DFT results

We ran r²SCAN on diffusion of interstitial Zn in titanium disilicide (TiSi₂) (space group Fddd) (axes a < b < c) and found that its magnetic moment of Zn at the transition state is 0.0 μ_B, its defect relaxation volume in the saddle-point configuration is 20.4 Å³, its d_min(Zn-Si) at the TS is 2.21 angstrom and its d_min(Zn-Ti) at the TS is 2.48 angstrom.